First-principles data

PET-OMAD-S (machine-learned potential) run on Ga3Al3SbP2As3 in Cm, #8 finished: formation energy per atom = -0.35 eV/atom
PET-MAD-S 1.6 (machine-learned potential) run on BaCa2Ti3F18 in Immm finished: formation energy per atom = -3.91 eV/atom
MACE-MPA-0 (machine-learned potential) run on BaSrRu2Ir2O12 in C2, #5 finished: formation energy per atom = -1.52 eV/atom
DFT-HSE06 run on intermetallic Ta8Ir in I4/mmm, #139 (remark: doubtful: it includes the strain energy of another functional's geometry) finished: formation energy per atom = -0.25 eV/atom